Ag<sub>3</sub>Cu<sub>3</sub>Sn<sub>2</sub> intermetallic [Pm], +1.5% [010] uniaxial strain, lateral dimensions fixed / LDA / density of states within about 0.2 eV of the Fermi level 0.257 states/eV per atom / energy relative to the unstrained cell 1.793 meV/atom / uniaxial stress, positive in tension 2.614 GPa